formula, symmetry, system, theory, remark, result
4H-CSi, -, "F_C, on the 2b site with 4 Si neighbours at a mean 1.88 Å", DD-RSH-CAM, a charge may not be stable, E(3+/2+) - E_VBM 1.26 eV; E_CBM - E(3+/2+) 2.07 eV; E(2+/+) - E_VBM 1.27 eV; E_CBM - E(2+/+) 2.07 eV
monoclinic HfO₂, "P2₁/c, #14", "C_O, on the O site with 3 Hf neighbours at a mean 2.08 Å, net spin 1 μB at charge +5 and 0 μB at charge +4", HSE06, it has rearranged away from the named sites; one charge is never the lowest (negative U), E(5+/4+) - E_VBM 1.38 eV; E_CBM - E(5+/4+) 4.34 eV